Computed values

We ran PET-MAD-S 1.6+D3(BJ) (machine-learned potential) on MgCd<sub>2</sub>F<sub>6</sub> in P-31m and found that its V/N is 13.0 Å^3/atom. We ran MACE-MPA-0+D3(BJ) (machine-learned potential) on CdZn<sub>3</sub>S<sub>2</sub>Se<sub>2</sub> in R3m and found that its V/N is 22.4 Å^3/atom. We ran HSE06 on K<sub>2</sub>NaInF<sub>6</sub> in I4/m and found that its V/N is 15.9 Å^3/atom. We ran r2SCAN-L on Be<sub>3</sub>Zn<sub>3</sub>Se<sub>5</sub>Te in P3m1 and found that its V/N is 21.0 Å^3/atom.